Simulation summary

A Nb atom occupying a Zr lattice site adjacent to an Y atom occupying a Zr lattice site (NbZr–YZr) in monoclinic zirconium dioxide (charge +1, spin 1/2, about C1 symmetry, nucleus: Zr with 7 O at 2.03 to 2.34 Å, 2.17 Å from the atom with the most spin) was studied in DFT-HSE06 (remark: the isotropic part lacks core polarization), where its b(⁹¹Zr) (axial hf coupling, A∥ = a + 2b) equals 0.62 MHz.